First-principles data

Sr6SnPbO2 [P4/mmm] (P4/mmm order with 67% unlike pairs) was studied in DFT (PBE), where its ΔE relative to the Fm-3m configuration equals -0.129 meV atom⁻¹.
Within DFT (PBEsol), ordered NbAs₀.₂₅P₀.₇₅ [C2, no. 5] (+0.75% equibiaxial strain in (010)) is found to have a d_max from P to its first coordination shell of 2.565 Å and an εzz (z normal to the (010) plane) of -0.682 %.
Within PET-OMat-S (machine-learned potential), HfTaC₂ [P-4m2, no. 115] is found to have an elastic stiffness coefficient c44 of 74.21 GPa, a Hill-averaged Poisson ratio of 0.354, a longitudinal sound velocity vl (polycrystalline) of 5.019 km s⁻¹, a S-wave velocity of the polycrystalline material of 2.385 km s⁻¹ and an elastic Debye temperature θD of 324.1 K.
zinc blende CdTe (+1.5% equibiaxial strain in (001)) was studied in PET-OMAD-S (machine-learned potential), where its lowest zone-center optical phonon frequency (negative if imaginary) equals 140.0 cm-1.